Crystal; System; Functional; Remark; Mean number of H-bonds donated by the solute to the outer waters; ⟨n_HB⟩ accepted from outer-shell waters
aqueous C3H3NS; "singlet; ligand, in any protonation state: thiazole"; B3LYP-D4/C-PCM with 12 explicit outer waters; -; 0.0; 1.3
aqueous C4H4O5²⁻; "singlet, protonated at alcohol O; ligand, in any protonation state: L-malate"; B3LYP-D4/C-PCM with 12 explicit outer waters; -; 0.0; 8.7
water-solvated anion HS⁻; "singlet; ligand, in any protonation state: sulfide"; B3LYP-D4/C-PCM with 12 explicit outer waters; -; 0.0; 3.7
aqueous C2H4O2S; "singlet, protonated at carboxyl O and thiol S; ligand, in any protonation state: thioglycolate"; B3LYP-D4/C-PCM with 12 explicit outer waters; -; 1; 3
water-solvated dianion C₃H₄O₃²⁻; "singlet; ligand, in any protonation state: L-lactate"; B3LYP-D4/C-PCM with 12 explicit outer waters; -; 0.0; 7
aqueous species C₃H₄N₂; "singlet, protonated at ring N; ligand, in any protonation state: imidazole"; B3LYP-D4/C-PCM with 12 explicit outer waters; -; 1; 1.7
C₅H₁₀NO₄(1+) (solvent: water); "singlet, protonated at amine N and carboxyl O ×2; ligand, in any protonation state: L-glutamate"; B3LYP-D4/C-PCM with 12 explicit outer waters; -; 4; 3.3
aqueous C9H6NO⁻; "singlet; ligand, in any protonation state: 8-hydroxyquinolinate"; B3LYP-D4/C-PCM with 12 explicit outer waters; -; 0.0; 4
water-solvated anion CH₂N₅⁻; "singlet; ligand, in any protonation state: 5-aminotetrazolate"; B3LYP-D4/C-PCM with 12 explicit outer waters; -; 1.3; 5.7
C₃H₅N₂(1+) (solvent: water); "singlet, protonated at ring N ×2; ligand, in any protonation state: pyrazole"; B3LYP-D4/C-PCM with 12 explicit outer waters; a structure keeps a stray imaginary mode; 2; 0.0
aqueous C5H8NO2⁻; "singlet; ligand, in any protonation state: L-prolinate"; B3LYP-D4/C-PCM with 12 explicit outer waters; -; 0.0; 6.3
aqueous HNCS; "singlet, protonated at N; ligand, in any protonation state: thiocyanate"; B3LYP-D4/C-PCM with 12 explicit outer waters; a structure keeps a stray imaginary mode; 1; 0.0
aqueous C3H6NO2⁻; "singlet; ligand, in any protonation state: β-alaninate"; B3LYP-D4/C-PCM with 12 explicit outer waters; -; 0.0; 6
C₃H₁₁N₂(1+) (solvent: water); "singlet, protonated at amine N; ligand, in any protonation state: 1,3-diaminopropane"; B3LYP-D4/C-PCM with 12 explicit outer waters; -; 2.7; 1